DFT results

PBEsol gives substitutional P on the Ta site at the 1/2⟨111⟩ edge dislocation in cubic tantalum metal in #229 (Burgers vector 1/2⟨111⟩, line along ⟨112⟩, glide plane (110), one defect per 8.0 Å of line) a distance from P to its nearest atom (in the bulk) of 2.8 Å and a Löwdin charge of P (in the bulk) of -0.18 e.